{"formula": "AgYSi", "sg": "No. 62", "xc": "PET-MAD-S 1.6 (machine-learned potential)", "bulk modulus [GPa]": 91}
{"formula": "ZnCu3Au12", "sg": "No. 123", "xc": "HSE", "bulk modulus [GPa]": 141}
{"formula": "NiNbTa", "sg": "No. 70", "xc": "MACE-MPA-0 (machine-learned potential)", "bulk modulus [GPa]": 208}
{"formula": "SnRhIrSc3", "sg": "No. 139", "xc": "SevenNet-0 (machine-learned potential)", "bulk modulus [GPa]": 117}
{"formula": "RuIrPd", "sg": "P3m1", "xc": "PET-OMAD-S (machine-learned potential)", "bulk modulus [GPa]": 280}
{"formula": "Ga4AuAgLa2", "sg": "No. 38", "xc": "PET-OMat-S (machine-learned potential)", "bulk modulus [GPa]": 69}
{"formula": "Fe2Ni3Pt4", "sg": "Fmm2", "xc": "EAM (force field)", "bulk modulus [GPa]": 198}
{"formula": "Zn2PdAg3Ca4", "sg": "No. 5", "xc": "PET-OMat-S (machine-learned potential)", "bulk modulus [GPa]": 46}
{"formula": "RhIrW2", "sg": "No. 123", "xc": "PET-OMat-S (machine-learned potential)", "bulk modulus [GPa]": 307}
{"formula": "AlCoMoTi", "sg": "No. 216", "xc": "HSE", "remark": "doubtful", "bulk modulus [GPa]": 170}
{"formula": "TiScP", "sg": "No. 129", "xc": "PET-OMAD-S (machine-learned potential)", "bulk modulus [GPa]": 120}
{"formula": "AgRhMg6", "sg": "No. 139", "xc": "GGA-PBEsol", "bulk modulus [GPa]": 54}